tetragonal Cd5Tl2Se8 in I-4m2; G0W0 with spin-orbit coupling; computed band-gap energy 1.14 eV
orthorhombic Al6ZnCu6 in Immm; r2SCAN; enthalpy of formation -0.13 eV atom⁻¹
inverse spinel SnZn2O4 in Imma; DD-r²SCANH with spin-orbit coupling; computed band-gap energy 3.90 eV
triclinic Ir17La27Si in P1; r2SCAN; volume 26.9 A^3/atom
monoclinic Hg3TeSe2 in Cc, (22-1)-oriented surface; r²SCAN+rVV10; surface energy σ 0.32 J/m²
monoclinic Bi2Sr in P2_1/m, (001)-oriented surface; r2SCAN; surface energy σ 0.41 J/m²
Y3Pt2 in R-3; r²SCAN+rVV10 (remark: the magnetic order is undecided); maximum atomic magnetic moment μ_max 0.02 Bohr magnetons; spontaneous magnetization 0.03 T; abs((N_↑ − N_↓)/(N_↑ + N_↓)) at EF 5 %
alpha-USrO4; derived from a search for surface states (r²SCAN); semi-local surface gap normalised to the bulk value, Eg,surf/Eg,bulk 97 %